Calculated properties

monoclinic ZrO₂, complex formed by Si substituting for Zr and Nb substituting for Zr, charge 0, C1 symmetry, local vibrational mode: the 2nd highest of 2, mainly a stretch of O-Si by r2SCAN meta-GGA (remark: its lab check passed, but had no case like this) => isotopic shift Δν in the harmonic approximation (³⁰Si relative to ²⁸Si at the Si atom of the defect) -7.4 1/cm, Δω_harm (¹⁶O → ¹⁸O at an O site 1.65 Å from the defect Si) -30.0 1/cm
β-Si₃N₄(0001) slab capped with 6.0 NH₂/nm² and 6.0 NH/nm², etch step (*N)2(*NH)Zr(NH2) + HF(g) + H2O(g) → (*N)2(*NH)ZrF + H2O(g) + NH3(g) (HF replacing NH2, with H2O as the proton's relay; Zr in place of the reacting Si atom; the site also has a dative bond to *NH), A_cell = 1.50 nm² by HSE06-D3(BJ)//r2SCAN+rVV10 (remark: r2SCAN+rVV10 missed its lab check on barriers; a barrierless path may exist; a higher saddle may lie on the way; the saddle covers only a later part of the step; the saddle may be that of another motion) => kinetic barrier relative to an intermediate state 0.28 eV, transition-state energy relative to the separated reactants -2.10 eV, overall energy barrier (largest increase from any state to a subsequent one, including desorption) 1.03 eV
TiN(111) with the next N layer sites fully taken by O and one third of the O capped with H, band of the rock of CH3 bonded to Si (mixed with the antisymmetric Si-C stretch of CH3 bonded to Si; the 2nd highest in wavenumber of 3 such; 2 modes per cell) at the reacting site after the step O-H* + SiMe3(NMe2) → O-SiMe3* + HNMe2, 0.9 nm² per periodic cell by r2SCAN+rVV10 (remark: such values missed their lab check in r2SCAN+rVV10; an idealized termination; the product may have lower forms) => intensity-weighted centroid of the harmonic frequencies 775 1/cm, harmonic wavenumber after deuteration (H → D) 637 1/cm
4H-SiC in P6₃mc, hexagonal, Er substituting for Si, 4H structure, k site of the Si sublattice, defect charge +1, 2 unpaired spins, 1E20 defects/cm3, scattering by free electrons and holes omitted by r2SCAN + T-matrix and Boltzmann transport (remark: this method missed its lab check on dopants that give free carriers; the defect's scattering is probably a little low; leaves out scattering by the defect's spin or reorientation; rough, as its electronic state depends on the k-points; sensitive to a small gap between the defect's levels) => average inverse relaxation time for phonon-defect scattering at 2 THz (force-constant change ΔK only) 0.90 ns⁻¹, average inverse relaxation time for phonon-defect scattering at 3 THz (force-constant change ΔK only) 5.9 ns⁻¹, average inverse relaxation time for phonon-defect scattering at 4 THz (force-constant change ΔK only) 35 ns⁻¹, average inverse relaxation time for phonon-defect scattering at 6 THz (force-constant change ΔK only) 260 ns⁻¹, average inverse relaxation time for phonon-defect scattering at 8 THz (force-constant change ΔK only) 110 ns⁻¹, average inverse relaxation time for phonon-defect scattering at 12 THz (force-constant change ΔK only) 90 ns⁻¹
RC for the gas-phase protolysis MoOCl₃ + CH₃CH(CH₃)OH → MoO(CH₃CH(CH₃)O)Cl₂ + HCl, spin multiplicity 2 by PBE0-D3(BJ)//ωB97X-D3(BJ) (remark: not checked against measurements) => ΔH_298 with respect to the isolated reactants -106.3 kJ mol⁻¹
Si2N2O in Cmc21, vanadium (V, which isn't a vacancy) on Si's site, charge -1, spin 1, about C1 symmetry, nucleus: V with 1 O at 1.81 Å and 3 N at 1.92 to 1.95 Å, part of the defect and with the most spin by DD-PBE0 on HSE06 geometries (remark: not checked against measurements) => eQV_zz/h (⁵¹V) 1.26 MHz
aqueous OH⁻-induced Ge–Ge bond cleavage in Ge(OGeH₃)₂(GeH₃)–GeH₃, a cluster model for germanium beneath its native oxide, explicit solvation by 3 further H2O, 1 mol dm⁻³ etchant, by an associative mechanism by ωB97M-V/SMD//B3LYP-D4 (remark: this method missed its lab check) => E_elec(PC) rel. to isolated reactants -65.7 kJ mol⁻¹
Si-I, complex formed by a Mn interstitial and Au on a lattice site, charge 0, spin 2, about Cs symmetry, nucleus: Si with 4 Si at 2.32 to 2.43 Å and 1 Mn at 2.50 Å, 2.5 Å from the atom with the most spin by PBEsol on HSE06 geometries (remark: sensitive to the k-mesh; the isotropic part lacks core polarization) => ²⁹Si a_iso 2.94 MHz, anisotropic ²⁹Si hyperfine constant b (A∥ = a + 2b) 1.49 MHz
gaseous Ir(SiH3)(CO)2, name: dicarbonyl(silyl)iridium by binary-encounter-Bethe (BEB) theory on G0W0 levels//ωB97X-D3(BJ) (remark: not checked against measurements) => total ionization cross section at an incident electron energy of 10 eV 0.497 Å², total ionization cross section at an incident electron energy of 12 eV 1.60 Å², total ionization cross section at an incident electron energy of 15 eV 3.77 Å², total ionization cross section at an incident electron energy of 20 eV 7.52 Å², total ionization cross section at an incident electron energy of 30 eV 12.9 Å², total ionization cross section at an incident electron energy of 50 eV 17.0 Å²
reaction Ir(cod)(Cp)* → Ir(Cp)* + cod* on Ir(211) precovered with 7.7 NH per nm², 1.82 nm² cell, cod: 1,5-cyclooctadiene by harmonic transition-state theory on RPBE//rev-vdW-DF2 (remark: DFT didn't follow the whole path; may be too fast, as any rise to the separated fragments isn't counted) => log10 of the reactive uptake coefficient at 300 °C, excluding site blocking by the layer -28.8
monoclinic HfO2(010) between TiN(001) electrodes with 3.7 more O per nm², O atom (bonded to 1 Si at 1.69 Å and 3 Hf at 2.28 to 2.50 Å; bonded to the added Si; 4.2 Å into the monoclinic HfO2(010) from the electrode's outer plane) at Si on Hf's site (3.6 Å into the monoclinic HfO2(010) from the electrode's outer plane) in a stack by r2SCAN meta-GGA (remark: one small model of the interface; includes a wider rearrangement of the stack) => ground-state atoms-in-molecules (AIM) charge on O -1.55 e, occupancy gain of the atom carrying the core hole (states within about ±1 eV of E_F) 0.00
NbSi2 in P6222, Au on Si's site by PBEsol on r2SCAN geometries (remark: not checked against measurements) => heat of solution of gold (references: bulk Au and bulk Si) 1.75 eV
gaseous GaEt2Cl, name: chlorodiethylgallium by binary-encounter-Bethe (BEB) theory on G0W0 levels//ωB97X-D3(BJ) (remark: not checked against measurements) => total ionization cross section at an incident electron energy of 10 eV 0.0400 Å², total ionization cross section at an incident electron energy of 12 eV 0.572 Å², total ionization cross section at an incident electron energy of 15 eV 2.66 Å², total ionization cross section at an incident electron energy of 20 eV 7.12 Å², total ionization cross section at an incident electron energy of 30 eV 13.2 Å², total ionization cross section at an incident electron energy of 50 eV 17.9 Å²
diamond-cubic Ge in Fd-3m, Pt on Ge's site, in its lowest form at each charge by HSE06 hybrid DFT (remark: a charge isn't stable at this strain) => ΔE_f at -2% biaxial strain in the (001) plane, lowest-energy defect orientation, q = +1, E_F = E_VBM -87 meV, ΔE_f at +2% biaxial strain in the (001) plane, lowest-energy defect orientation, q = +1, E_F = E_VBM 95 meV, formation energy at -1% strain under [110] uniaxial stress relative to the unstrained crystal, charge state +1, energetically most favourable orientation, Fermi level at the valence band maximum 27 meV
elementary step HCHO* → CH₂* + O* on the Al/Cu-terminated θ-CuAl₂(101) surface by optB88-vdW//rev-vdW-DF2 (remark: not checked against measurements) => reaction energy with each species adsorbed separately -1.40 eV
SiH₄* on hfac-precovered Rh(211) (1.7 hfac/nm²), 1.78 nm² cell, hfac: hexafluoroacetylacetonate by rev-vdW-DF2 (remark: this method missed its lab check on clean surfaces; an adsorbed state may be short-lived; only a state on top of the layer, and a chemisorbed one may have been missed; it may split as it lands; the layer has a lower arrangement that the search missed) => chemisorption or physisorption energy (negative if bound) -0.28 eV
α-Al2O3 in R-3c, Mo on Al's site, charge 0, spin 3/2, about C3 symmetry, nucleus: Al with 6 O at 1.84 to 2.02 Å, 2.7 Å from the atom with the most spin by HSE06 hybrid DFT (remark: the isotropic part lacks core polarization) => ²⁷Al Fermi contact coupling A_iso -2.29 MHz, ²⁷Al anisotropic hyperfine constant b (A∥ = a + 2b) 0.72 MHz
wurtzite GaN, complex formed by a Be interstitial and Mn substituting for Ga, charge +1, spin 5/2, about Cs symmetry, nucleus: Ga with 4 N at 1.91 to 2.00 Å and 1 Be at 2.61 Å, 3.49 Å from the atom with the most spin, mean of 2 alike by DD-PBE0 on HSE06 geometries (remark: the isotropic part lacks core polarization) => isotropic hf interaction constant a of ⁶⁹Ga 6.72 MHz, dipolar hyperfine coupling T(⁶⁹Ga) (A∥ = A_iso + 2T) 0.63 MHz
In-Ga-O in the amorphous phase (In:Ga at. ratio 1:5), O atom (bonded to 3 Ga; 3.88 Å from the defect) at an O vacancy (charge 0; the missing O was bonded to 3 Ga; nearest metals Ga at 1.7 Å, Ga at 2.2 Å, Ga at 2.2 Å, Ga at 3.4 Å and Ga at 3.5 Å) by r2SCAN meta-GGA (remark: not checked against measurements; a learned potential made the glass; includes a lasting rearrangement of the glass; with the core hole its sign may differ) => initial-state chemical shift of the O 1s binding energy from its mean in the defect-free film -0.30 eV, O 1s binding energy shift in the initial-state approximation, relative to the same atom without the defect -0.09 eV
an extra In atom in hydrogenated amorphous silicon carbonitride (SiCN:H) with 21% H, charge +3, Fermi level at mid-gap, mean over cells' lowest sites by r2SCAN+rVV10 on r2SCAN geometries (remark: not checked against measurements; the glass is a bond-switching model; the guest binds to a flaw of the glass in some cells; the glass settled further in some cells) => formation energy in the In-rich limit (bulk In reference) 3.76 eV, solution energy relative to a free In atom 1.11 eV
C in Fd-3m, Mg on C's site next to interstitial H, charge 0, spin 1/2, about Cs symmetry, nucleus: C with 4 C at 1.47 to 1.56 Å, 1.47 Å from the atom with the most spin, mean of 2 alike by HSE06 hybrid DFT => smallest-magnitude principal value of the ¹³C hyperfine tensor -7.26 MHz, ¹³C hyperfine principal value A_2 (intermediate in magnitude) -12.7 MHz, largest-magnitude principal value of the ¹³C hyperfine tensor -14.1 MHz, core-polarization contribution to the ¹³C isotropic hyperfine coupling constant -0.55 MHz
(CH₃)₂NNH₂* → N(CH₃)₂* + NH₂* on CH₃-precovered Ru(0001) (5.9 CH₃/nm²), slab cell with a surface area of 1.02 nm² by r2SCAN+rVV10//rev-vdW-DF2 (remark: the same calculation in rev-vdW-DF2 missed its lab check on clean surfaces' barriers) => forward barrier E_a,fwd, referenced to the adsorbed reactant 0.50 eV, change in transition-state energy from the clean surface, with both energies relative to the gas 1.10 eV
ordered AlSb₀.₅As₀.₅ in P4̄m2, tetragonal, Zn interstitial, alloy with an ordered atomic arrangement by HSE06 hybrid DFT => minimum Zn–As interatomic distance in charge state +2 2.56 Å, minimum Zn–Al interatomic distance in charge state +1 2.74 Å, minimum Zn–Al interatomic distance in charge state 0 2.71 Å
In-Ga-Zn oxide (amorphous, 1:4:1 metal atomic ratio), O atom (bonded to 1 In and 2 Ga at 1.84 to 2.05 Å), quenched sample no. 8, free of defects by HSE06 on r2SCAN geometries (remark: such values missed their lab check; a learned potential made the glass) => ¹⁷O NMR quadrupolar coupling parameter C_Q 5.22 MHz
an N dangling bond (backed by three Ga) near the interface of Al2O3 on GaN(0001), 1.0 Å into the GaN from interface 2, the N face, (000-1), of GaN against Al2O3, total charge 0, reaction: N-H + H′2 → N-H′ + HH′ by r2SCAN meta-GGA (remark: one path at one site in one model; not checked against measurements) => forward activation energy 3.11 eV, activation energy of the reverse reaction 3.11 eV, energy difference between final and initial states, E_f − E_i 0.00 eV
uncovered (110) surface of TiO₂ with the rutile structure, ordered monolayer of the carboxylic acid C8H8O2 (R-COOH → RCOO* + H*, R = benzyl, H* on a surface anion), 5.23 molecules/nm², 2 per cell by BEEF-vdW on rev-vdW-DF2 geometries (remark: not checked against measurements; sensitive to the slab's thickness; not every molecule is bonded to the surface; protons moved, so the layer isn't quite the equation's product) => energy of reaction per attached molecule starting from the unfunctionalised substrate and the gas (negative if downhill) -0.90 eV
originally adsorbate-free NiSi(010) (space group setting Pnma, shortest cell edge b) after an uptake of 21.3 O atoms/nm², removal of one surface atom as SiO(g), 1.13 nm² slab cell by r2SCAN+rVV10 (remark: not checked against measurements; a rebuilt layer, which a real surface needn't reach; an upper bound; the starting surface has a lower form) => lowest-energy removal cost among the sites examined, any ligands taken off the surface 7.61 eV
amorphous In2O3, O atom (bonded to 4 In; 2.80 Å from the defect) at an O vacancy with one H 2.1 Å away (charge -1; as H on metal; the missing O was bonded to 3 In; the metals nearest to the vacant site are In at 1.6 Å, In at 1.8 Å, In at 2.1 Å, In at 3.6 Å and In at 3.8 Å) by r2SCAN meta-GGA (remark: such values missed their lab check; a learned potential made the glass; it may ionize in a larger cell; metals trap two of the electrons, and in HSE06 such forms are almost never as stable as charge +1) => ¹⁷O NMR quadrupolar coupling parameter C_Q 2.24 MHz, quadrupolar asymmetry parameter η_Q 0.17
unsupported (1̄11) nanosheet comprising 6 cationic layers of m-HfO₂ (P21/c), clean surfaces, 2 Sc substituting for Hf and 1 O vacancy per 44 Å² cell, dopants in the surface cation layer by r2SCAN+rVV10 (remark: not checked against measurements) => mean doping-induced bond-vector change in cation layer 1 from the dopant-side face 0.37 Å, mean doping-induced bond-vector change in cation layer 2 from the dopant-side face 0.06 Å, mean doping-induced bond-vector change in cation layer 3 from the dopant-side face 0.02 Å, mean doping-induced bond-vector change in cation layer 4 from the dopant-side face 0.01 Å, mean doping-induced bond-vector change in cation layer 5 from the dopant-side face 0.01 Å, mean doping-induced bond-vector change in cation layer 6 from the dopant-side face 0.01 Å
zinc blende GaP, Cu substituting for Ga, total spin moment of 2 μB in the 0 charge state and 1 μB in the -1 charge state by DD-r2SCAN => mass-weighted structural difference ΔQ = (Σ m_i ΔR_i²)^½ between charge states 0 and -1 1.50 amu^½ Å, largest single-atom relaxation between charge states 0 and -1 0.07 Å
α-cristobalite SiO₂(101) with a single-silanol density of 4.9 nm⁻², reaction O-BEt2* + NH3 → O-BEt(NH2)* + C2H6 (co-reactant's ligand exchange; following O-H* + BEt3 → O-BEt2* + C2H6; the grafted B is bonded to one O of the surface), A_cell = 1.63 nm² by r2SCAN+rVV10 (remark: this method missed its lab check on barriers) => barrier height ΔE‡ referenced to the adsorbed reactant state 1.47 eV, transition-state energy relative to the separated reactants 0.58 eV, ΔE‡_rev (adsorbed products → TS) 1.77 eV
In-Ga-Zn oxide (amorphous, 2:1:2 metal atomic ratio), O atom (bonded to 2 In and 1 Ga; 3.66 Å from the defect) at an O vacancy holding one H (charge -1; as H on metal; the missing O was bonded to 2 In and 1 Ga; nearest metals Ga at 1.6 Å, In at 1.6 Å, In at 2.8 Å, Ga at 3.2 Å and Zn at 3.5 Å) by r2SCAN meta-GGA (remark: such values missed their lab check; a learned potential made the glass; it may ionize in a larger cell; metals trap two of the electrons, and in HSE06 such forms are almost never as stable as charge +1) => ¹⁷O NMR quadrupolar coupling parameter C_Q 5.36 MHz, quadrupolar asymmetry parameter η_Q 0.39